Simulation summary

DFT-PBE predicts that monoclinic Pt3NiGeSi3 (#6) (P = 8 GPa) has a mean atomic volume of 14.4 Å3/atom.
DFT-PBE predicts that orthorhombic BiSeCl (#62) has a mean atomic volume of 34.8 Å3/atom.